BaPdCuGa (R3m)
functional: DFT-LDA
near-Fermi-level density of states (DOS, window half-width ≈ 0.2 eV): 0.646 states/eV per atom

CoIr3 (Pm-3m), -2.4% biaxial strain in the (001) plane
functional: r2SCAN meta-GGA
near-Fermi-level density of states (DOS, window half-width ≈ 0.2 eV): 1.336 states/eV per atom
mean carrier speed at the Fermi energy: 4.188 10⁵ m/s
strain energy E_s: 31.13 meV per atom
average in-plane stress (tensile positive): -16.11 GPa

Ag4Al (R-3m), on the lattice of Ag4Sn
functional: AM05
near-Fermi-level density of states (DOS, window half-width ≈ 0.2 eV): 0.297 states/eV per atom

Ru₂CoPt₄Cu (P4/mmm), -1% (001) biaxial strain
functional: rVV10
near-Fermi-level density of states (DOS, window half-width ≈ 0.2 eV): 1.112 states/eV per atom
spin polarization near the Fermi level: -15.23 %
largest local magnetic moment (spin contribution): 1.956 μB
magnetocrystalline anisotropy per atom (positive favours an easy axis over an easy plane): -0.113 meV per atom
magneto-crystalline anisotropy energy (MAE) per volume (positive values favour an easy axis): -1.248 MJ/m³
orbital magnetic moment μ_L of the most magnetic species: 0.063 μB